Calculated properties

crystal, symmetry, system, functional, remark, result
GaAs, F-43m, "in shear on (110) along [1-10], other stresses relaxed", r2SCAN meta-GGA, -, shortest interatomic distance d(Ga–As) at the highest stress for pairs that were neighbours before straining 2.49 Å; length of the longest original Ga–As bond at the stress maximum 2.52 Å
elemental rhodium, "Fm-3m, cubic", "(111) cleavage through a layer of substitutional Mg on Rh sites, 4.0 Mg atoms/nm² (1 per 4 primitive surface cells), charge-neutral supercell, cleaved between atomic layers 2.19 Å apart", r2SCAN meta-GGA, -, traction at a rigid opening displacement of 2.2 Å 5.06 GPa
"N,N'-diisopropylformamidine adsorbed on α-cristobalite SiO2(101) with 4.9 single silanols per nm²", -, "coverage 0.61 × 10¹⁴ cm⁻², molecular state", ωB97M-V//r2SCAN+rVV10, the same calculation in r2SCAN+rVV10 missed its lab check, binding energy to the surface (negative if bound) -1.16 eV
(102)-oriented nickel monosilicide surface, "Pnma, orthorhombic", "outer planes as cut: Ni/Si/Ni/Si2 at depths of 0.0/0.5/0.6/0.9 Å, axes: 5.2 × 3.4 × 5.6 Å", optB88-vdW//rev-vdW-DF2, not checked against measurements, surface energy per unit area 1.96 J/m2